DFT results

At the PET-OMat-S (machine-learned potential) level, Hg₆SSe₅ in P3m1 shows a lowest Γ-point phonon frequency excluding acoustic modes (imaginary reported as negative) of 17.12 cm-1.
According to SevenNet-0 (machine-learned potential), TiMoSi in P-62m has a lowest Γ-point phonon frequency excluding acoustic modes (imaginary reported as negative) of 100.2 cm-1.
At the WC level, cubic HfSrO₃ in Pm3̄m shows a lowest Γ-point phonon frequency excluding acoustic modes (imaginary reported as negative) of 18.26 cm-1.
At the SevenNet-l3i5 (machine-learned potential) level, TaBiPb₂O₆ in Fm3̄m shows a lowest Γ-point phonon frequency excluding acoustic modes (imaginary reported as negative) of -203.5 cm-1.
At the DFT (PBEsol) level, In3AlN4 in Cm shows a lowest Γ-point phonon frequency excluding acoustic modes (imaginary reported as negative) of 88.30 cm-1.
At the PET-OMat-S+D3(BJ) (machine-learned potential) level, InGa3Se3S in P3m1 (+2% biaxial strain in the (0001) plane) shows a lowest Γ-point phonon frequency excluding acoustic modes (imaginary reported as negative) of 20.23 cm-1.
According to DFT-LDA, P in Cmce ((010)-plane biaxial strain: +1%) has a lowest Γ-point phonon frequency excluding acoustic modes (imaginary reported as negative) of 91.97 cm-1.
According to WC, ordered Al₀.₂₅In₀.₇₅P in P4̄3m has a lowest Γ-point phonon frequency excluding acoustic modes (imaginary reported as negative) of 63.47 cm-1.
According to DFT (r2SCAN), zinc-blende AlP (+0.8% [110] uniaxial strain) has a lowest Γ-point phonon frequency excluding acoustic modes (imaginary reported as negative) of 436.0 cm-1, a mean electronic dielectric constant ε∞ of 7.330 and a long-wavelength index of refraction (isotropic average) of 2.708. Experiment gives unstrained AlP (F-43m) an electronic permittivity of 7.54 and a refractive index of 2.97 (at the band gap energy).
According to DFT (PBEsol), AlB2-type NbB2 in P6/mmm (+1% uniaxial strain along [0001]) has a lowest Γ-point phonon frequency excluding acoustic modes (imaginary reported as negative) of 429.0 cm-1.
At the DFT (PBEsol) level, Al₃BN₄ in P4̄3m ((001)-plane biaxial strain: +3.6%) shows a lowest Γ-point phonon frequency excluding acoustic modes (imaginary reported as negative) of 317.8 cm-1, a mean electronic dielectric constant ε∞ of 4.991, a long-wavelength index of refraction (isotropic average) of 2.234 and a signed birefringence (nε − nω) of 0.006.
At the DFT (PBE) level, zircon-type HfSiO₄ (sheared by +2.25% between the [100] and [001] axes) shows a lowest Γ-point phonon frequency excluding acoustic modes (imaginary reported as negative) of 144.3 cm-1.
At the PBE+D3(BJ) level, Sb₂Te₃ in R3̄m (ε_biax = -1.5% in the (0001) plane, all other strains zero) shows a lowest Γ-point phonon frequency excluding acoustic modes (imaginary reported as negative) of 54.28 cm-1.
At the SevenNet-l3i5 (machine-learned potential) level, ordered AlP₀.₆As₀.₄ in R3m shows a lowest Γ-point phonon frequency excluding acoustic modes (imaginary reported as negative) of 54.41 cm-1.
According to rev-vdW-DF2, SnCdO₂ in P4mm (under 3 GPa) has a lowest Γ-point phonon frequency excluding acoustic modes (imaginary reported as negative) of 112.8 cm-1.
According to MACE-MPA-0 (machine-learned potential), Nb₂TiN₃ in P3̄m1 has a lowest Γ-point phonon frequency excluding acoustic modes (imaginary reported as negative) of 88.68 cm-1.
According to CHGNet 0.3.0 (machine-learned potential), Nd2FeO4 in I4/mmm has a lowest Γ-point phonon frequency excluding acoustic modes (imaginary reported as negative) of -87.81 cm-1.
According to DFT (PBEsol), Tl₃ClBr₂ in P6̄m2 has a lowest Γ-point phonon frequency excluding acoustic modes (imaginary reported as negative) of 26.06 cm-1.
According to GFN1-xTB (tight binding), a sheet of ZrSe₂ has a lowest Γ-point phonon frequency excluding acoustic modes (imaginary reported as negative) of 113.2 cm-1.
At the PET-MAD-S 1.6 (machine-learned potential) level, ordered Hf₀.₅Zr₀.₅TaS₄ in P422 shows a lowest Γ-point phonon frequency excluding acoustic modes (imaginary reported as negative) of -68.07 cm-1.
According to DFT (PBE), Al₆P₂As₃Sb in Cm (-0.8% [001] uniaxial strain) has a lowest Γ-point phonon frequency excluding acoustic modes (imaginary reported as negative) of 72.34 cm-1.
According to DFT (PBEsol), Ba₂OS in R3̄m ((0001)-plane biaxial strain: +2%) has a lowest Γ-point phonon frequency excluding acoustic modes (imaginary reported as negative) of 64.41 cm-1, a mean electronic dielectric constant ε∞ of 4.864, a long-wavelength index of refraction (isotropic average) of 2.205 and a signed birefringence (nε − nω) of 0.000.
According to MACE-MPA-0 (machine-learned potential), AuGaS2 in P3m1 has a lowest Γ-point phonon frequency excluding acoustic modes (imaginary reported as negative) of 24.31 cm-1.
At the DFT (PBEsol) level, a sheet of PbSe (+1% in-plane uniaxial strain perpendicular to the shortest lattice vector) shows a lowest Γ-point phonon frequency excluding acoustic modes (imaginary reported as negative) of 35.54 cm-1.